* (110)-oriented silicon with hydrogen surface termination outside the reaction site, gain peak (mostly the Ge-H stretch of GeH bonded to Ge and two Si) in the infrared difference spectrum (after less before, reacting groups only, field normal to the surface, 20 cm-1 line width) of the step SiH2Cl2(g) → SiHCl2* + H* (at two bonded surface atoms (bare Ge and bare Ge)), 1.3 nm² per periodic cell: r²SCAN+rVV10 (remark: not checked against measurements; this method's intensities are noisy on Si and Ge, and weak ones by twofold or more; the product may have lower forms) IR intensity gain per cell, expressed as a single line of equal peak height 9.3 km/mol